Simulation summary

r²SCAN run on Sc6NiRh5 [#71] finished: interband ε_2 at 0.5 eV = 77, interband ε_2 at 0.75 eV = 37, interband ε_2 at 1 eV = 29, interband ε_2 at 1.25 eV = 21, interband ε_2 at 1.5 eV = 15, interband ε_2 at 2 eV = 9.4
r²SCAN run on NaCm(SeO4)2 [#2] finished: Se–O nearest-neighbor distance = 1.63 angstrom, shortest Cm–O bond length = 2.36 angstrom, Na–O nearest-neighbor distance = 2.38 angstrom
r²SCAN run on Sc8RuGa2 [#12] finished: electronic DOS at the Fermi energy = 0.70 per eV per atom
r²SCAN run on V4CrFe [#12] finished: single-crystal elastic constant C44 = 74.4 GPa, single-crystal elastic constant C55 = 89.6 GPa, single-crystal elastic constant C66 = 68.9 GPa, single-crystal elastic constant C15 = 22.4 GPa, single-crystal elastic constant C25 = 1.5 GPa, single-crystal elastic constant C35 = -21.8 GPa
r²SCAN run on Y3Ir3Al [Cmcm] finished: zz component of the Al electric-field-gradient tensor in its principal axis system = 4.96 ×10²¹ V/m², η of the EFG at Al = 0.39, Al NQCC (absolute value) = 17.6 MHz, highest Al NQR frequency = 5.12 MHz
r²SCAN run on Y3MgC [#221] finished: Y 4d orbital occupancy per atom = 2.1, centre of gravity of the occupied Y 4d states with respect to the Fermi energy = -1.39 eV, C 2p orbital occupancy per atom = 3.4, centre of gravity of the occupied C 2p states with respect to the Fermi energy = -1.91 eV
r²SCAN run on CoNb4C2S4 [#10] finished: single-crystal elastic constant C44 = 80.0 GPa, single-crystal elastic constant C55 = 77.9 GPa, single-crystal elastic constant C66 = 104 GPa, single-crystal elastic constant C15 = 9.7 GPa, single-crystal elastic constant C25 = -15.8 GPa, single-crystal elastic constant C35 = -12.8 GPa
r2SCAN+rVV10 run on C5H7BrO2Pd [P-1] finished: single-crystal elastic constant C11 = 16.7 GPa, single-crystal elastic constant C12 = 12.8 GPa, single-crystal elastic constant C13 = 6.7 GPa, single-crystal elastic constant C22 = 26.7 GPa, single-crystal elastic constant C23 = 6.4 GPa, single-crystal elastic constant C33 = 22.7 GPa